Formula, Space group, Case, Functional, Remark, Result, experiment
SSb2Sn2Te4, P-3m1, -, HSE06+D3, -, calculated energy band gap 0.16 eV, -
Ni2PdTm5, I4/mcm, -, DFT-r2SCAN, -, bulk modulus B 76 GPa, -
C4O3Zr8, C2/m, -, isotropic Eliashberg theory in r2SCAN, -, isotropic Eliashberg T_c (r2SCAN) 3.3 K, -
K2NiF4-type Ba2O4Sn, -, -, strained cells' stresses (r2SCAN), -, longitudinal (P-wave) modulus fed into AMSET 185 GPa, -
fergusonite LuNbO4, C2/c, -, DFT-HSE06, -, calculated energy band gap 5.23 eV, -
Br3MoO, P21/c, -, r2SCAN+U+rVV10, the magnetic order is undecided, maximum atomic magnetic moment μ_max 0.44 Bohr magnetons; μ_0M 0.00 T; energy change from FM to the most stable non-FM ordering 0.0 meV per magnetic atom, -
Li4NbO12Ta3, R3, -, "r2SCANh, of the electrons alone, at long wavelengths", -, linear birefringence 0.015; refractive index n 2.113, -
Pd12Te, R-3, -, DFT-PBEsol, -, rigidity modulus 41 GPa; E 116 GPa, -
AsP3Si2Zn2, C2, "temperature: 600, bands: hse06, carriers: holes, doping: 19", phonons at Γ and the response to a field (r2SCAN), -, total (electronic + ionic) dielectric constant passed to AMSET 11.6; effective polar optical phonon energy 46 meV, -
MoSTe, P-3m1, -, optB86b-vdW, -, mean atomic volume 21.8 Å³/atom, -
Ag6MnSe8Ta, F-43m, -, DFT-r2SCAN, -, crystal density 5.25 g/cm³; energy relative to the most stable decomposition products 73 meV/atom; cohesive energy per atom 3.38 eV per atom, -
Nd2O2S, P-3m1, -, DFT-HSE06, -, crystal density 6.31 g/cm³; energy relative to the most stable decomposition products -119 meV/atom, density = 6.47 g/cm³ (X-ray)